Calculated properties

formula, case, method, remark, result
B1-phase AlN with In occupying 8.33% and Lu occupying 8.33% of cation sites, "unstressed, disorder represented by a single Al40In4Lu4N48 quasirandom cell", r2SCAN+rVV10, not checked against measurements, unit-cell dimension a 4.175 Å
complex of one oxygen vacancy and 2 fluorine atoms near the m-HfO2(001)/a-SiO2 interface, d = 0.7 Å from interface 1 into m-HfO2, TASK, one site in one model; includes a wider rearrangement of the stack; involves a charge at which the stack's own anions bond to each other; the same calculation in HSE06 missed its lab check, ε(+2/0) − E_VBM (monoclinic HfO2) 0.40 eV